{"formula": "AuSe2Sn", "sg": "#166", "xc": "r2SCAN", "principal EFG component V_zz at the Au site [×10²¹ V/m²]": 2.16, "gold electric field gradient (EFG) asymmetry parameter": 0.00, "absolute value of eQV_zz/h at the gold nucleus [MHz]": 28.6, "Au NQR frequency ν_NQR (highest line) [MHz]": 14.3}
{"formula": "SrCa4Ga2", "sg": "P21/m", "xc": "r2SCAN", "principal EFG component V_zz at the Sr site [×10²¹ V/m²]": 3.43, "strontium electric field gradient (EFG) asymmetry parameter": 0.73, "absolute value of eQV_zz/h at the strontium nucleus [MHz]": 25.3, "Sr NQR frequency ν_NQR (highest line) [MHz]": 4.03}
{"formula": "AuGa5La", "sg": "#123", "xc": "r2SCAN", "principal EFG component V_zz at the Au site [×10²¹ V/m²]": -1.74, "gold electric field gradient (EFG) asymmetry parameter": 0.00}
{"formula": "Au2PdSn4", "sg": "#166", "xc": "r2SCAN", "principal EFG component V_zz at the Au site [×10²¹ V/m²]": -7.73, "gold electric field gradient (EFG) asymmetry parameter": 0.02}
{"formula": "AgAuZn", "sg": "#194", "xc": "r2SCAN", "principal EFG component V_zz at the Au site [×10²¹ V/m²]": 8.95, "gold electric field gradient (EFG) asymmetry parameter": 0.00, "absolute value of eQV_zz/h at the gold nucleus [MHz]": 118, "Au NQR frequency ν_NQR (highest line) [MHz]": 59.2}
{"formula": "AuGaS2", "sg": "Fdd2", "xc": "r2SCAN", "principal EFG component V_zz at the Au site [×10²¹ V/m²]": -44.3, "gold electric field gradient (EFG) asymmetry parameter": 0.14, "absolute value of eQV_zz/h at the gold nucleus [MHz]": 586, "Au NQR frequency ν_NQR (highest line) [MHz]": 294}
{"formula": "Ag2AuBr6", "sg": "#14", "xc": "r²SCAN+rVV10", "principal EFG component V_zz at the Ag site [×10²¹ V/m²]": 4.76, "principal EFG component V_zz at the Au site [×10²¹ V/m²]": -5.36, "gold electric field gradient (EFG) asymmetry parameter": 0.47, "absolute value of eQV_zz/h at the gold nucleus [MHz]": 70.9, "Au NQR frequency ν_NQR (highest line) [MHz]": 36.7}
{"formula": "AuInNi2", "sg": "#123", "xc": "r2SCAN", "principal EFG component V_zz at the Au site [×10²¹ V/m²]": -11.3, "gold electric field gradient (EFG) asymmetry parameter": 0.00}
{"formula": "Pd2PtSr6", "sg": "#58", "xc": "r2SCAN", "principal EFG component V_zz at the Pt site [×10²¹ V/m²]": 4.22, "platinum electric field gradient (EFG) asymmetry parameter": 0.81}
{"formula": "AuRbSe", "sg": "#51", "xc": "r²SCAN+rVV10", "principal EFG component V_zz at the Au site [×10²¹ V/m²]": -43.6, "gold electric field gradient (EFG) asymmetry parameter": 0.42}
{"formula": "BaCa2SrZn", "sg": "#123", "xc": "r2SCAN", "principal EFG component V_zz at the Ba site [×10²¹ V/m²]": -1.31, "barium electric field gradient (EFG) asymmetry parameter": 0.00, "absolute value of eQV_zz/h at the barium nucleus [MHz]": 7.50, "Ba NQR frequency ν_NQR (highest line) [MHz]": 3.75}
{"formula": "HIn2Pt6", "sg": "#225", "xc": "r2SCAN", "principal EFG component V_zz at the Pt site [×10²¹ V/m²]": -5.31, "platinum electric field gradient (EFG) asymmetry parameter": 0.00}